Simulation summary

We ran DFT-r2SCAN on Ge3Si5 (Cm) and found that its theoretical largest energy gap near the Fermi level is 0.524 eV and its theoretical highest occupied to lowest unoccupied eigenvalue gap is 0.524 eV.

When a cubic LaAu(110) slab (Pm-3m) (film thickness 15.8 Å) is calculated with DFT-PBEsol, the electron work function is 2.86 eV.

We ran DFT (LDA) on the (010) surface of GaAlSb2 (Cm) (6.6 Å film) and found that its conduction band minimum below the vacuum level is 4.74 eV.

When a tetragonal LaRh2B2C(100) slab (I4/mmm) (film thickness 3.9 Å) is calculated with DFT-PBEsol, the specific surface energy is 1.98 J/m².